DFT results

formula	symmetry	case	theory	remark	γ$_{surf}$ [J/m²]
NiPtGeSi	P4mm	(110) facet, 4.8 Å thin film	DFT (LDA)	doubtful: it includes the strain energy of another functional's geometry	1.06
Ga$_2$Li$_3$	R$\bar{3}$m	(0001) facet, 9.2 Å thin film	DFT (PBEsol)	-	1.95